{"formula": "ZrB2", "sg": "P6/mmm", "case": "Cd_i migration", "xc": "optB86b-vdW on r²SCAN geometries", "remark": "not checked against measurements", "energy of the true interstitial relative to the lowest-energy configuration, in which it occupies a host site [eV]": 4.59}
{"formula": "Ta5N6", "sg": "P63/mcm", "case": "Hf_i migration", "xc": "RPBE on r²SCAN geometries", "remark": "not checked against measurements", "energy of the true interstitial relative to the lowest-energy configuration, in which it occupies a host site [eV]": 0.25}